{"formula": "In₂SbAs", "sg": "I4̄2d, No. 122", "xc": "PBE", "average volume per atom [Å³ per atom]": 33}